formula & space group & system & method & remark & E_vac − E_CBM [eV] \\
\hline
Zn2PBr & R3m & nanosheet, 1 layer & BLYP+D3 & doubtful & 3.2 \\